Calculated properties

B3LYP-D4/C-PCM with no outer waters run on [Ru(C2H6O2)(H2O)4]3+ (solvent: water), octahedral, doublet, ligand bound by 2 alcohol OH, protonated at coordinated alcohol O ×2; ligand, in any protonation state: ethylene glycol finished: max. harmonic vib. freq. = 3773 cm^-1
B3LYP-D4/C-PCM with no outer waters run on [In(C6H15NO3)(H2O)3]3+ (solvent: water), capped octahedral, singlet, ligand bound by 3 alcohol OH and 1 amine N, protonated at coordinated alcohol O ×3; ligand, in any protonation state: triethanolamine finished: max. harmonic vib. freq. = 3804 cm^-1
B3LYP-D4/C-PCM with no outer waters run on neutral complex [Ta(C4H5NO4)(OH)3] in water, distorted octahedral, singlet, ligand bound by 1 amine N and 2 carboxyl O; ligand, in any protonation state: L-aspartate finished: max. harmonic vib. freq. = 3829 cm^-1
B3LYP-D4/C-PCM with no outer waters run on Ir(OH)(H2O)5²⁺ (aq), octahedral, singlet finished: max. harmonic vib. freq. = 3783 cm^-1
B3LYP-D4/C-PCM with no outer waters run on [Ru(C2H8N2)2(H2O)2]3+ (solvent: water), octahedral, doublet, ligand bound by 4 amine N; ligand, in any protonation state: ethylenediamine finished: max. harmonic vib. freq. = 3801 cm^-1
B3LYP-D4/C-PCM with no outer waters run on aqueous [WF5(H2O)], octahedral, doublet finished: max. harmonic vib. freq. = 3761 cm^-1
B3LYP-D4/C-PCM with no outer waters run on aqueous [HfF3(OH)3]²⁻, octahedral, singlet finished: max. harmonic vib. freq. = 3839 cm^-1
B3LYP-D4/C-PCM with no outer waters run on Fe(NH2OH)(H2O)5²⁺ (aq), octahedral, quintet, ligand bound by 1 O on N, protonated at amine N; ligand, in any protonation state: hydroxylamine finished: max. harmonic vib. freq. = 3832 cm^-1